W on Hf's site in monoclinic HfO2 [P21/c] (charge -1, spin 3/2, about C1 symmetry, nucleus: O with 3 Hf at 2.07 to 2.13 Å and 1 W at 2.72 Å, 2.72 Å from the atom with the most spin) was studied in HSE, where its p-orbital spin population in the atom's PAW sphere equals 0.025 electrons. The vacancy-vacancy pair (Vac_Al–Vac_O) in theta-aluminium oxide [C2/m, No. 12] (charge +1, spin 1, on the Al site with 4 O at a mean 1.77 Å and the O site with 3 Al at a mean 1.83 Å, about C1 symmetry, nucleus: O with 3 Al at 1.79 to 1.93 Å, 3.07 Å from the atom with the most spin) was studied in HSE, where its p-orbital spin population in the atom's PAW sphere equals 0.420 electrons. Within HSE, the Ag interstitial in alpha-quartz silicon dioxide [P3221, No. 154] (charge +2, spin 1/2, about C2 symmetry, nucleus: O with 2 Si at 1.63 to 1.66 Å and 1 Ag at 2.50 Å, 2.5 Å from the atom with the most spin, mean of 2 alike) is found to have a p-orbital spin population in the atom's PAW sphere of 0.022 electrons.